Simulation summary

r2SCAN run on NaMn₂GaO₄ in #82 finished: misfit strain for the best symmetry-preserving match to Ni(001) = 5.1 %, minimum matching area on Ni(001) within 2% lattice mismatch = 109 Å², misfit strain ε on Ni(001) (optimal simple match with symmetry preserved) = 5.1 %, strain ε at the optimal simple lattice match with Ni(001) = 5.1 %